DFT results

We ran r2SCAN+rVV10 on the etch step CH2F2(g) → CH2F (on 1 Hf and 1 O) + F (on 1 Hf) (CH2F2 breaking its C-F bond) on unmodified (1̄11) face of monoclinic-phase HfO₂ (1.31 nm^2 surface supercell) and found that its TS Bader partial charge on the reacting Hf atom is 2.75 e, its TS Bader partial charge on the reacting O atom is -1.23 e, its TS Bader partial charge on the reacting C atom is 0.89 e and its TS Bader partial charge on the reacting F atom is -0.69 e.